Simulation summary

1. monoclinic Sc2Ni9O12 (C2/m, #12): r2SCAN+U (remark: the magnetic order is undecided) largest atomic moment 1.67 μB, magnetisation 0.31 T, lead of parallel spins over the best other order -71 meV per magnetic atom
2. monoclinic K5As4 (P21/c, #14): r2SCAN+rVV10 (remark: the magnetic order is undecided) largest atomic moment 0.05 μB, magnetisation 0.04 T, size of the spin polarisation at Fermi level 26 %
3. Zr5Cu16Zn3 (P-43m): r²SCAN largest atomic moment 0.75 μB, magnetisation 0.12 T, size of the spin polarisation at Fermi level 26 %
4. TbCrSi (P4/nmm): GGA-PBEsol (remark: 4f moments left out) largest atomic moment 1.69 μB, magnetisation 0.00 T, size of the spin polarisation at Fermi level 0.00 %, lead of parallel spins over the best other order -63 meV per magnetic atom